Computed values

ωB97M-V//r2SCAN+rVV10 predicts that AlCl3 adsorbed on α-cristobalite SiO2(101) with 4.9 Cl per nm² (coverage 0.61 per nm², intact) (remark: not checked against measurements; counts from the monomer, though the vapour can be largely dimers) has a binding energy to the surface (negative if bound) of -0.64 eV.